Simulation summary

Ti2SiO6 (P2, No. 3) by r²SCAN -> density 3.32 g/cm³, energy above competing phases 51 meV/atom, cohesive energy 6.63 eV/atom